Computed values

According to HSE06 on r2SCAN geometries, a Ga atom (neighbours O at 1.82, 1.82 and 1.83 Å; nearest metal Ga at 2.90 Å; 1.79 Å from the defect) at an O vacancy (charge +1; the missing O was bonded to 2 Ga and 1 Zn; nearest metals Ga at 1.8 Å, Ga at 2.0 Å, Zn at 2.6 Å, Zn at 3.0 Å and Zn at 3.4 Å) in a-Ga-Zn-O (cation ratio Ga:Zn = 1:5) (remark: a learned potential made the glass; this form is never the stable one in HSE06) has an integrated s spin density within the atom's PAW sphere of 0.031 electrons, a p-electron spin moment of the atom within its PAW sphere of 0.065 electrons and a spin-up minus spin-down d occupation in the atom's PAW sphere of 0.017 electrons.
According to ωB97M-V without VV10//ωB97X-D3(BJ), gaseous Mo(cod)(CO)4 (name: tetracarbonyl(1,5-cyclooctadiene)molybdenum) has a dipole moment μ of 4.77 D.